Calculated properties

1. yttrium substituting for tungsten next to one hydrogen adatom in free-standing monolayer 2H-WS2: HSE06 hybrid DFT (remark: the same atoms are lower as another defect; such sites, shapes and spins missed their lab check) Y–S bond length to the nearest neighbor (q = +1) 2.58 angstrom, q_Bader(Y), charge state +1 1.78 e, H–S bond length to the nearest neighbor (q = +1) 1.35 angstrom, vertical distance of H above the outermost atomic plane, charge +1 1.23 angstrom, q_Bader(H), charge state +1 0.10 e, Y–S bond length to the nearest neighbor (q = 0) 2.57 angstrom